Computed values

Within LAK, a free-standing 2D crystal of ordered MoSe1.75S0.25 (space group R3m, no. 160) (1-layer) (remark: doubtful) is found to have an electron affinity χ of 3.85 eV.
The (10-10) face of greenockite (cadmium sulfide) (film thickness 10.7 Å) was studied in r2SCAN, where its electron affinity χ equals 4.32 eV. When CdS (P63mc) is measured, the electron affinity is 432 kJ/mol (300 K).